At the r2SCAN ΔSCF on r2SCAN+rVV10 geometries level, an S atom (in F2S; bonded to 2 F, and to 2 N of the surface) of reacted SF6 (split into F2S (on N) and 4 × F (on Si)) on beta-Si3N4 (0001) (clean surface) (surface coverage 0.67 nm⁻²) (remark: its lab check passed, but had no case like this; the surface is metastable, as it has a lower form; other products may be lower) shows an EB(S 2p3/2) (adsorbate-free surface E_vac = 0, calibrated to one experimental line) of 174.91 eV.
According to r2SCAN ΔSCF on r2SCAN+rVV10 geometries, an S atom (in CH3O3S; bonded to 3 O and C) of the adsorbed product of the step OH* + MeSO3H → O3SMe* + H2O on bixbyite (Ia-3) Y2O3 with a hydroxylated (111) face carrying bridging OH at an areal density of 3.1 nm⁻² (surface coverage 0.52 nm⁻²) (remark: its lab check passed, but had no case like this; the product may have lower forms) has an EB(S 2p3/2) (adsorbate-free surface E_vac = 0, calibrated to one experimental line) of 173.21 eV.
According to PBEsol ΔSCF on r2SCAN+rVV10 geometries, an S atom (in SH; bonded to H, and to 2 La of the surface; accepting an H bond from O) of the adsorbed product of the step OH* + H2S → SH* + H2O on hexagonal La2O3(0001) hydroxylated to 10.0 OH groups/nm² (surface coverage 0.83 nm⁻²) (remark: its lab check passed, but had no case like this; one of several forms of this termination; the surface is metastable, as it has a lower form; the product may have lower forms; a little less sure, as it converged slowly) has an EB(S 2p3/2) (adsorbate-free surface E_vac = 0, calibrated to one experimental line) of 165.40 eV.
According to HSE06 ΔSCF on r2SCAN+rVV10 geometries, an S atom (in F4S, which has no bond to the surface; bonded to 4 F) of reacted SF6 (split into F4S (with no bond to the surface) and 2 × F (on Si)) on F-terminated Si(100)-(2×1) (one F per dimer atom) (surface coverage 0.85 nm⁻²) (remark: its lab check passed, but had no case like this; other products may be lower; less sure, as electrons probably drifted into a level that the hole pulls down; a charge-transfer final state, so the main line may lie higher) has an EB(S 2p3/2) (adsorbate-free surface E_vac = 0, calibrated to one experimental line) of 176.12 eV.